DFT results

According to r²SCAN-D4//ωB97X-D3(BJ), the product complex of the gas-phase protolysis Ir(CH2CHCH2)(CO)3 + CH3OH → Ir(CH3O)(CO)3 + CH3CHCH2 (singlet) (remark: not checked against measurements) has a H − H(separated reactants) at 298 K of -22.8 kJ mol⁻¹.

At the PW6B95-D3(BJ)//ωB97X-D3(BJ) (ωB97X-V for some structures) level, the pre-reaction complex of the gas-phase oxidative addition Ni(CO)3 + HI → NiHI(CO)3 (spin multiplicity 1) (remark: not checked against measurements) shows a H − H(separated reactants) at 298 K of -24.1 kJ mol⁻¹.

At the PBE0-D3(BJ)//ωB97X-D3(BJ) level, the reactant complex for HfCl4 + Si(OOH)(OSiH3)3 → Hf(OOSi(OSiH3)3)Cl3 + HCl in the gas phase (singlet; second reactant: a molecular model of a hydroperoxide; surface modeled: silica) (remark: not checked against measurements) shows a H − H(separated reactants) at 298 K of -78.1 kJ mol⁻¹.

According to PW6B95-D3(BJ)//ωB97X-D3(BJ), the reactant complex of the gas-phase oxidative addition Rh(acac)(CO) + CH3OH → RhH(CH3O)(acac)(CO) (singlet; acac: acetylacetonate) (remark: not checked against measurements) has a H − H(separated reactants) at 298 K of -103.5 kJ mol⁻¹.